DFT results

Compound; Symmetry; System; Method; Remark; Isotropic ²⁷Al HFCC [MHz]; ²⁷Al anisotropic hyperfine constant b (A∥ = a + 2b) [MHz]
wurtzite aluminum nitride; P63mc, hexagonal; titanium on the aluminum site (Ti(Al)), charge 0, spin 1/2, about Cs symmetry, nucleus: Al with 4 N at 1.88 to 1.90 Å, 3.16 Å from the atom with the most spin, mean of 2 alike; PBEsol on HSE06 geometries; the isotropic part lacks core polarization; 10.6; 1.14
theta-aluminum oxide; -; magnesium on the aluminum site (Mg(Al)), charge 0, spin 1/2, on the Al site with 6 O at a mean 1.93 Å, about C1 symmetry, nucleus: Al with 6 O at 1.87 to 1.96 Å, 1.96 Å from the atom with the most spin; r2SCAN on HSE06 geometries; "HSE06, which gave the structure, may spread the hole too far; the isotropic part lacks core polarization"; -13.1; 0.62